{"formula": "GeSi3C3Sn", "sg": "P1", "case": "neutral Si vacancy (site 6 of 6), 32-atom cell", "xc": "r2SCAN+SOC", "DOS within ~0.4 eV of EF [states/eV per atom]": 0.174}
{"formula": "ordered CaGa0.5Al0.5", "sg": "Cmcm", "case": "substitutional In on the Ga site (InGa), 1/8 substitution", "xc": "GGA-PBEsol", "DOS within ~0.4 eV of EF [states/eV per atom]": 0.627}
{"formula": "Ba5SbP2", "sg": "Fmmm", "case": "substitutional Te on the P site (TeP), 1/8 substitution", "xc": "rev-vdW-DF2", "DOS within ~0.4 eV of EF [states/eV per atom]": 0.615}
{"formula": "Nb7Mo5", "sg": "Cmmm", "xc": "BEEF-vdW", "DOS within ~0.4 eV of EF [states/eV per atom]": 0.857}